Simulation summary

Formula  Case  Theory  Remark  Mean magnitude of the ²H quadrupolar coupling constant C_Q over 30 sites [MHz]  Unsigned quadrupolar coupling C_Q of the ²H nucleus, lowest value among 30 sites [MHz]  Highest absolute value of C_Q(²H) across 30 sites [MHz]  ²H NQCC (C_Q) magnitude scatter (1σ, N = 30 sites) [MHz]  Magnitude of the ²H quadrupole coupling constant C_Q (e²qQ/h), mean of 10 sites bonded to 1 Ga and 1 Zn [MHz]
low-density a-InGaZnO4 model with ρ = 5.24 g·cm⁻³  H on metal at an O vacancy holding one H (charge -1; with two electrons trapped on metals)  HSE06 on r²SCAN geometries  such values missed their lab check, which had only other elements; a learned potential made the glass; some sites may ionize in a larger cell; some sites include a lasting rearrangement of the glass; most sites are probably less stable than at charge +1  0.068  0.041  0.098  0.015  0.072